Computed values

Crystal; System; Functional; Remark; Result
a-In-Zn-O (cation ratio In:Zn = 1:2); "O atom (neighbours Zn at 2.07 Å (which has 3 O), Zn at 2.07 Å (4 O), Zn at 2.11 Å (5 O), Zn at 2.13 Å (5 O), Zn at 2.32 Å (5 O); 2.67 Å from the defect) at an O vacancy (charge 0; the missing O was bonded to 4 Zn; nearest metals Zn at 1.4 Å, Zn at 1.6 Å, Zn at 1.7 Å, Zn at 2.3 Å and Zn at 3.1 Å)"; LAK on r²SCAN geometries; "such values missed their lab check; a learned potential made the glass"; "¹⁷O NMR quadrupolar coupling parameter C_Q -2.15 MHz; asymmetry η_Q of the quadrupole coupling tensor 0.71"
amorphous In-Ga-Zn-O (In:Ga:Zn = 3:2:1); "O atom (bonded to 2 In, 1 Ga and 1 Zn; 3.55 Å from the defect) at interstitial H (charge -1; as H on metal; nearest metals Ga at 1.7 Å, In at 2.1 Å, In at 2.1 Å, In at 2.9 Å and Ga at 3.2 Å)"; r²SCAN; "such values missed their lab check; a learned potential made the glass; usually not the lowest form at this charge"; "¹⁷O NMR quadrupolar coupling parameter C_Q 2.76 MHz; asymmetry η_Q of the quadrupole coupling tensor 0.72"
a-In-Ga-O (cation ratio In:Ga = 3:1); "O atom (bonded to 4 In; 2.29 Å from the defect) at an O vacancy holding two H (charge +2; as one H on metal and a hydroxyl; the missing O was bonded to 3 In and 1 Ga; nearest metals In at 2.1 Å, Ga at 2.2 Å, In at 2.2 Å, In at 2.5 Å and In at 3.4 Å)"; LAK on r²SCAN geometries; "such values missed their lab check; a learned potential made the glass; the sign means little, as η is near 1"; ¹⁷O NMR quadrupolar coupling parameter C_Q 1.79 MHz
amorphous In-Ga-Zn-O (In:Ga:Zn = 1:4:1); "O atom (bonded to 2 Ga and 1 Zn; 3.71 Å from the defect) at interstitial H (charge +1; as a hydroxyl; nearest metals Ga at 2.4 Å, Ga at 2.4 Å, Ga at 2.8 Å, Zn at 3.0 Å and Ga at 3.1 Å)"; LAK on r²SCAN geometries; "such values missed their lab check; a learned potential made the glass"; ¹⁷O NMR quadrupolar coupling parameter C_Q 4.89 MHz
amorphous Ga-Zn oxide (Ga:Zn = 1:1); "O atom (bonded to 4 Zn; 3.43 Å from the defect) at an O vacancy with one H 2.8 Å away (charge -1; as H on metal; the missing O was bonded to 2 Ga and 1 Zn; the metals nearest to the vacant site are Ga at 1.5 Å, Zn at 1.9 Å, Ga at 2.1 Å, Zn at 3.3 Å and Ga at 3.4 Å)"; HSE06 on r²SCAN geometries; "such values missed their lab check; a learned potential made the glass; metals trap two of the electrons"; ¹⁷O NMR quadrupolar coupling parameter C_Q 2.03 MHz
amorphous In-Ga oxide (In:Ga = 1:5); "O atom (bonded to 1 In and 2 Ga; 2.94 Å from the defect) at an O vacancy holding one H (charge -1; as H on metal; the missing O was bonded to 1 In and 2 Ga; nearest metals Ga at 1.3 Å, Ga at 1.8 Å, In at 2.4 Å, Ga at 3.1 Å and Ga at 3.6 Å)"; HSE06 on r²SCAN geometries; "such values missed their lab check; a learned potential made the glass; the structure isn't a minimum in HSE06; it may ionize in a larger cell; metals trap two of the electrons, and in HSE06 such forms are almost never as stable as charge +1"; ¹⁷O NMR quadrupolar coupling parameter C_Q 5.24 MHz
amorphous In-Ga-Zn-O (In:Ga:Zn = 2:3:1); "O atom (bonded to 1 In and 2 Ga; 3.93 Å from the defect) at an O vacancy with one H 6.0 Å away (charge -1; as H on metal; the missing O was bonded to 1 In and 2 Ga; the metals nearest to the vacant site are In at 2.0 Å, Zn at 2.3 Å, Ga at 2.5 Å, Ga at 3.0 Å and In at 3.1 Å)"; r²SCAN; "such values missed their lab check; a learned potential made the glass; it may ionize in a larger cell; metals trap two of the electrons, and in HSE06 such forms are almost never as stable as charge +1"; "¹⁷O NMR quadrupolar coupling parameter C_Q 5.30 MHz; asymmetry η_Q of the quadrupole coupling tensor 0.14"
amorphous In-Zn oxide (In:Zn = 1:3); "O atom (bonded to 2 In and 2 Zn; 3.76 Å from the defect) at interstitial H (charge +1; as a hydroxyl; nearest metals Zn at 2.4 Å, Zn at 2.5 Å, In at 2.6 Å, In at 2.7 Å and In at 2.7 Å)"; HSE06 on r²SCAN geometries; "such values missed their lab check; a learned potential made the glass"; ¹⁷O NMR quadrupolar coupling parameter C_Q 2.65 MHz
amorphous In-Ga-Zn-O (In:Ga:Zn = 5:1:3); "O atom (bonded to 1 Ga and 3 Zn; 3.20 Å from the defect) at an O vacancy (charge 0; the missing O was bonded to 3 In and 1 Zn; nearest metals Zn at 1.7 Å, In at 2.0 Å, In at 2.2 Å, In at 2.8 Å and Zn at 3.0 Å)"; LAK on r²SCAN geometries; "such values missed their lab check; a learned potential made the glass; it may ionize in a larger cell"; ¹⁷O NMR quadrupolar coupling parameter C_Q -1.79 MHz
amorphous Ga-Zn oxide (Ga:Zn = 1:5); "O atom (bonded to 1 Ga and 3 Zn; 3.99 Å from the defect) at an O vacancy (charge 0; the missing O was bonded to 1 Ga and 3 Zn; nearest metals Ga at 1.5 Å, Zn at 1.6 Å, Zn at 2.7 Å, Zn at 2.8 Å and Zn at 3.1 Å)"; r²SCAN; "such values missed their lab check; a learned potential made the glass"; "¹⁷O NMR quadrupolar coupling parameter C_Q 2.64 MHz; asymmetry η_Q of the quadrupole coupling tensor 0.45"
amorphous In-Ga-Zn-O (In:Ga:Zn = 1:2:1); "O atom (bonded to 2 Ga and 1 Zn; 2.84 Å from the defect) at an O vacancy (charge 0; the missing O was bonded to 1 In, 1 Ga and 1 Zn; nearest metals Ga at 1.7 Å, In at 1.8 Å, Zn at 1.9 Å, Ga at 3.7 Å and In at 4.0 Å)"; LAK on r²SCAN geometries; "such values missed their lab check; a learned potential made the glass"; ¹⁷O NMR quadrupolar coupling parameter C_Q -5.86 MHz
a-Ga-Zn-O (cation ratio Ga:Zn = 5:1); "O atom (bonded to 3 Ga; 3.19 Å from the defect) at an O vacancy holding two H (charge 0; as two H on metals; the missing O was bonded to 3 Ga; nearest metals Ga at 1.7 Å, Ga at 1.9 Å, Ga at 2.1 Å, Zn at 2.9 Å and Ga at 3.0 Å)"; r²SCAN; "such values missed their lab check; a learned potential made the glass"; "¹⁷O NMR quadrupolar coupling parameter C_Q 5.93 MHz; asymmetry η_Q of the quadrupole coupling tensor 0.37"
a-Ga-Zn-O (cation ratio Ga:Zn = 2:1); "O atom (bonded to 2 Ga and 1 Zn; 2.81 Å from the defect) at an O vacancy holding two H (charge 0; as two H on metals; the missing O was bonded to 2 Ga and 2 Zn; nearest metals Zn at 1.7 Å, Ga at 2.0 Å, Ga at 2.2 Å, Zn at 2.4 Å and Zn at 3.5 Å)"; HSE06 on r²SCAN geometries; "such values missed their lab check; a learned potential made the glass; the sign means little, as η is near 1"; ¹⁷O NMR quadrupolar coupling parameter C_Q 5.10 MHz
amorphous In-Ga-Zn-O (In:Ga:Zn = 1:1:2); "O atom (bonded to 2 Ga and 1 Zn; 3.37 Å from the defect) at an O vacancy with one H 2.2 Å away (charge -1; as H on metal; the missing O was bonded to 2 Ga and 1 Zn; the metals nearest to the vacant site are Ga at 1.6 Å, Zn at 1.7 Å, Ga at 2.7 Å, Zn at 3.1 Å and Zn at 3.2 Å)"; HSE06 on r²SCAN geometries; "such values missed their lab check; a learned potential made the glass; metals trap two of the electrons, and in HSE06 such forms are almost never as stable as charge +1; includes a lasting rearrangement of the glass"; ¹⁷O NMR quadrupolar coupling parameter C_Q 5.40 MHz
a-In-Ga-O (cation ratio In:Ga = 1:2); "O atom (bonded to 2 In and 1 Ga; 2.56 Å from the defect) at interstitial H (charge +1; as a hydroxyl; nearest metals Ga at 2.4 Å, In at 2.6 Å, In at 2.7 Å, In at 3.0 Å and Ga at 3.1 Å)"; LAK on r²SCAN geometries; "such values missed their lab check; a learned potential made the glass"; ¹⁷O NMR quadrupolar coupling parameter C_Q 5.22 MHz
amorphous In-Ga-Zn-O (In:Ga:Zn = 1:3:6); "O atom (bonded to 1 Ga and 2 Zn; 2.64 Å from the defect) at interstitial H (charge -1; as a hydroxyl; nearest metals Zn at 2.4 Å, Ga at 2.4 Å, Zn at 2.5 Å, Zn at 2.6 Å and Ga at 2.6 Å)"; r²SCAN; "such values missed their lab check; a learned potential made the glass; metals trap two of the electrons, and in HSE06 such forms are almost never as stable as charge +1; includes a lasting rearrangement of the glass; the sign means little, as η is near 1"; "¹⁷O NMR quadrupolar coupling parameter C_Q -3.40 MHz; asymmetry η_Q of the quadrupole coupling tensor 0.91"
a-In-Ga-O (cation ratio In:Ga = 1:1); "O atom (of a hydroxyl; neighbours Ga at 2.15 Å (which has 5 O), In at 2.16 Å (5 O), In at 2.35 Å (6 O); H at 0.979 Å; 0.98 Å from the defect) at interstitial H (charge +1; as a hydroxyl; nearest metals Ga at 2.5 Å, In at 2.6 Å, In at 2.9 Å, Ga at 3.1 Å and Ga at 3.2 Å)"; r²SCAN; "such values missed their lab check; a learned potential made the glass"; "¹⁷O NMR quadrupolar coupling parameter C_Q -5.94 MHz; asymmetry η_Q of the quadrupole coupling tensor 0.80"
a-In-Zn-O (cation ratio In:Zn = 2:1); "O atom (bonded to 2 In and 2 Zn; 3.24 Å from the defect) at interstitial H (charge -1; as H on metal; nearest metals Zn at 1.6 Å, Zn at 2.2 Å, Zn at 2.7 Å, In at 2.8 Å and Zn at 3.0 Å)"; LAK on r²SCAN geometries; "such values missed their lab check; a learned potential made the glass; usually not the lowest form at this charge; includes a lasting rearrangement of the glass"; ¹⁷O NMR quadrupolar coupling parameter C_Q -2.66 MHz
amorphous In-Ga-Zn-O (In:Ga:Zn = 2:1:2); O atom (bonded to 1 In, 2 Ga and 1 Zn at 1.88 to 2.27 Å), quenched sample no. 7, free of defects; LAK on r²SCAN geometries; "such values missed their lab check; a learned potential made the glass; the sign means little, as η is near 1"; ¹⁷O NMR quadrupolar coupling parameter C_Q -1.81 MHz
amorphous-phase In2O3; "O atom (bonded to 4 In; 3.54 Å from the defect) at an O vacancy (charge +2; the missing O was bonded to 4 In; nearest metals In at 2.1 Å, In at 2.3 Å, In at 2.6 Å, In at 2.7 Å and In at 3.3 Å)"; LAK on r²SCAN geometries; "such values missed their lab check; a learned potential made the glass"; ¹⁷O NMR quadrupolar coupling parameter C_Q -1.13 MHz
amorphous In-Ga-Zn-O (In:Ga:Zn = 2:1:3); "O atom (bonded to 1 In, 1 Ga and 2 Zn; 2.76 Å from the defect) at an O vacancy holding one H (charge +1; as H on metal; the missing O was bonded to 2 In, 1 Ga and 1 Zn; nearest metals Ga at 1.7 Å, In at 2.2 Å, In at 2.5 Å, Zn at 2.5 Å and Ga at 3.2 Å)"; r²SCAN; "such values missed their lab check; a learned potential made the glass"; "¹⁷O NMR quadrupolar coupling parameter C_Q 2.58 MHz; asymmetry η_Q of the quadrupole coupling tensor 0.79"
a-In-Ga-O (cation ratio In:Ga = 2:1); O atom (bonded to 2 In and 2 Ga at 1.91 to 2.52 Å), quenched sample no. 4, free of defects; LAK on r²SCAN geometries; "such values missed their lab check; a learned potential made the glass"; ¹⁷O NMR quadrupolar coupling parameter C_Q 3.93 MHz
amorphous In-Ga-Zn oxide (In:Ga:Zn = 4:1:1); "O atom (bonded to 2 In and 1 Ga; 2.73 Å from the defect) at an O vacancy (charge +2; the missing O was bonded to 4 In; nearest metals In at 2.0 Å, In at 2.3 Å, In at 2.5 Å, In at 2.6 Å and In at 3.1 Å)"; HSE06 on r²SCAN geometries; "such values missed their lab check; a learned potential made the glass; includes a lasting rearrangement of the glass"; ¹⁷O NMR quadrupolar coupling parameter C_Q 3.13 MHz
reduced-density amorphous InGaZnO4 (ρ = 5.24 g cm⁻³); "O atom (bonded to 2 In and 1 Ga; 1.76 Å from the defect) at interstitial H (charge +1; as a hydroxyl; nearest metals Zn at 2.4 Å, Zn at 2.4 Å, Zn at 2.7 Å, In at 2.8 Å and Ga at 2.9 Å)"; HSE06 on r²SCAN geometries; "such values missed their lab check; a learned potential made the glass; includes a lasting rearrangement of the glass"; ¹⁷O NMR quadrupolar coupling parameter C_Q -3.53 MHz
a-In-Zn-O (cation ratio In:Zn = 5:1); "O atom (bonded to 2 In and 1 Zn; 3.70 Å from the defect) at an O vacancy holding one H (charge +1; as H on metal; the missing O was bonded to 3 In and 1 Zn; nearest metals In at 2.1 Å, In at 2.2 Å, In at 2.6 Å, Zn at 3.3 Å and In at 3.4 Å)"; r²SCAN; "such values missed their lab check; a learned potential made the glass"; "¹⁷O NMR quadrupolar coupling parameter C_Q 3.90 MHz; asymmetry η_Q of the quadrupole coupling tensor 0.42"
amorphous In-Ga-Zn-O (In:Ga:Zn = 3:1:1); "O atom (bonded to 1 In, 1 Ga and 2 Zn; to 2 In, 1 Ga and 2 Zn without the defect; 2.73 Å from the defect) at interstitial H (charge -1; as H on metal; nearest metals Zn at 1.7 Å, In at 1.8 Å, Zn at 2.8 Å, Ga at 3.1 Å and In at 3.2 Å)"; LAK on r²SCAN geometries; "such values missed their lab check; a learned potential made the glass; usually not the lowest form at this charge"; ¹⁷O NMR quadrupolar coupling parameter C_Q 2.87 MHz
a-In-Zn-O (cation ratio In:Zn = 1:1); "O atom (bonded to 2 In and 3 Zn; to 2 In and 2 Zn without the defect; 2.67 Å from the defect) at an O vacancy (charge 0; the missing O was bonded to 2 In and 2 Zn; nearest metals Zn at 1.7 Å, In at 1.8 Å, In at 2.1 Å, Zn at 2.3 Å and Zn at 3.0 Å)"; r²SCAN; "such values missed their lab check; a learned potential made the glass"; "¹⁷O NMR quadrupolar coupling parameter C_Q -1.42 MHz; asymmetry η_Q of the quadrupole coupling tensor 0.83"